Formula, Case, Method, Remark, Result
amorphous SiO2 film between (111)-oriented platinum electrodes, mean line of the regular O atoms 3 to 5.5 Å from the metal in the amorphous SiO2 in a stack, LAK ΔSCF on r²SCAN geometries, "one small model of the interface; the stack has a lower, rebuilt form; the oxide's binding energies are probably too high", "oxygen 1s photoelectron binding energy E_b below the Fermi level, calibrated to one experimental reference line 532.20 eV"
Si_C defect near the polar-face SiO2/4H-SiC interface, "0.4 Å into the 4H-SiC from interface 2, the C face, (000-1), of 4H-SiC against SiO2, at a site bonded to 4 Si", HSE06, one site in one model; one charge is only metastable; includes a wider rearrangement of the stack; not converged with the cell's size; this method missed its lab check; includes rebonding, mass-weighted displacement ΔQ between charge states 0 and -2 11.4 amu^½ Å
N in place of one Pt atom 1.0 Å below the Si-terminated PtSi(011) surface, "axes b < a < c, N relaxes off the site", rev-vdW-DF2, this method missed its lab check on pure metals, "N-on-Pt defect formation energy E_f (chemical potentials: gas-phase NH3 − 3/2 H2 for N, elemental solid for Pt) 2.12 eV; E_segr from a like site at 4.0 Å depth to this site (negative if exothermic) 0.09 eV"
a-In-Ga-O (cation ratio In:Ga = 1:2), "Ga atom (bonded to 4 O; 3.31 Å from the defect) at an O vacancy holding one H (charge -1; as H on metal; the missing O was bonded to 4 Ga; nearest metals Ga at 1.7 Å, Ga at 2.0 Å, Ga at 2.2 Å, Ga at 2.2 Å and Ga at 3.3 Å)", LAK on r²SCAN geometries, "such values missed their lab check; a learned potential made the glass; it may ionize in a larger cell; metals trap two of the electrons, and in HSE06 such forms are almost never as stable as charge +1", ⁷¹Ga QCC (C_Q) 7.0 MHz